Calculated properties

Si(001)-(2×1):H, reaction SiH4(g) + H* → SiH3* + H2(g) (exchange with a surface group; the molecule's Si atom gives one of its own H atoms to the leaving group, and takes the surface's) at a surface Si atom, 2.36 nm² surface cell | ωB97M-V//r2SCAN+rVV10 (remark: not checked against measurements) | activation barrier (from the adsorbed state) 2.57 eV | transition-state energy (relative to the separated reactants) 2.31 eV | reverse barrier (from the adsorbed products) 2.45 eV | overall barrier (largest rise from any state to a later one, desorption included) 2.57 eV
Hf0.75Zr0.25O2 in the tetragonal P42/nmc structure with Ba replacing 3.12% of the cations, charge-balanced by vacancies on 1.56% of the O sites, zero stress, one Hf23Zr8BaO63 special quasirandom structure (SQS) | r2SCAN+rVV10 (remark: not checked against measurements; the tetragonal cell is distorted, and is tetragonal only on average) | theoretical band gap (counting any defect levels) 4.5 eV
O dangling bond backed by a single Hf near the interface of amorphous HfO2 deposited on monolayer WSe2, 1.2 Å into the amorphous HfO2 from interface 1, total charge 0, reaction: O-H + H′2 → O-H′ + HH′ | RPBE (remark: one path at one site in one model; more than one step, with one saddle converged; not checked against measurements) | forward barrier 0.92 eV | reverse barrier 0.92 eV
SiOCH, modeled as methylated amorphous SiO2 with 2.8 Si-CH3 and 1.4 OH per nm², H2 adsorbed on a full inhibitor layer of HCOOH (bound by HCOOH + OH* → CHO2* + H2O; 1.4 per nm²), supercell area 1.45 nm², p_gas = 10 Pa | transition-state theory on optB88-vdW//r2SCAN+rVV10 (remark: r2SCAN+rVV10 missed its lab check on layers' densities and losses; one patch of a glass that a learned potential made; the slab may have a lower form) | log10 of the equilibrium fractional coverage by the intact molecule, ignoring reactions (250 °C) -6.5
amorphous hydrogenated silicon carbonitride (a-SiCN:H) containing 39 at.% hydrogen (Si36N22C28H54 model), reaction Si-CH3 + H2 → Si-H + CH4 of one molecule with one Si-CH3 bond, minimum over the sampled bonds of this type | r2SCAN+rVV10 (remark: this method missed its lab check on reaction energies; the glass is a bond-switching model) | reaction energy (from the free gas and the empty glass, with the by-product removed to the gas, negative if favourable) -0.62 eV
one N atom replacing one O atom in amorphous In-Ga-Zn oxide (In:Ga:Zn atomic ratio 4:2:3), where the removed O had bonds to Ga (1.82 Å), Zn (1.97 and 2.02 Å) and In (2.26 Å) | HSE06 (remark: a learned potential made the glass; not checked against measurements, and a related check on crystals missed; a single hole may be bound too weakly; one site in one model) | transition level below conduction band (+1/0) 0.81 eV | transition level below conduction band (0/-1) 0.99 eV | transition level above valence band (+1/0) 1.33 eV | transition level above valence band (0/-1) 1.14 eV
single Ir adatom on Co(0001) with both in-plane lattice constants reduced by 1.5% | transition-state theory on RPBE (remark: not checked against measurements; only a scale, as the barrier is under 3 kT) | rate per path of hopping in the easiest direction (400 °C) 1.6e+11 s⁻¹
gaseous cod, name: 1,5-cyclooctadiene | ωB97X-D3(BJ) | zero-point energy 4.963 eV
1T-TiS2 monolayer, free-standing, with adjacent upper-face and lower-face S vacancies at minimum separation and one Co atom, in its adsorbed configuration | r2SCAN+rVV10 | Bader charge of Co 0.43 e | Hirshfeld moment of Co 1.53 μB | net spin moment 3 μB | shortest Co-S distance 2.09 Å | shortest Co-Ti distance 2.59 Å
first transition state in the aqueous cleavage of the Si-O bond of Si(OH)2F-OSi(OH)3 (a cluster model of SiO2) by water (helped by H2PO4⁻), 3 further explicit waters, etchant at 1 mol/L, associative path; at this point: Si-O forms | B3LYP-D4/C-PCM | Si-O distance (bond to the leaving group) 1.623 Å | magnitude of the imaginary frequency 131 cm-1 | Si-O distance (forming bond) 2.201 Å | angle between the forming bond and the bond to the leaving group 85 degrees
dissociation of adsorbed SiCl3N(CH3)2 into adsorbed SiCl2N(CH3)2 and an adsorbed Cl atom on Si-terminated IrSi(011) (axes b < a < c) | harmonic transition-state theory on optB88-vdW//rev-vdW-DF2 (remark: the same calculation in rev-vdW-DF2 missed its lab check on barriers) | log10 of the forward rate constant in s⁻¹ (200 °C) 8.1 | log10 of the forward rate constant in s⁻¹ (300 °C) 8.9 | log10 of the forward rate constant in s⁻¹ (400 °C) 9.4 | log10 of the backward rate constant in s⁻¹ (300 °C, per site at unit coverages) -6.9 | log10 of the reaction probability per collision from the gas (300 °C) -0.6
amorphous oxide with a metal composition of In:Ga:Zn = 5:1:3, O atom (bonded to 2 In and 2 Zn; 3.63 Å from the defect) at an O vacancy (charge +2; the missing O was bonded to 3 In and 1 Zn; nearest metals In at 2.3 Å, In at 2.3 Å, Zn at 2.6 Å, In at 2.6 Å and In at 3.7 Å) | r2SCAN (remark: such values missed their lab check; a learned potential made the glass) | quadrupole coupling C_Q of ¹⁷O 2.78 MHz | field-gradient asymmetry η 0.38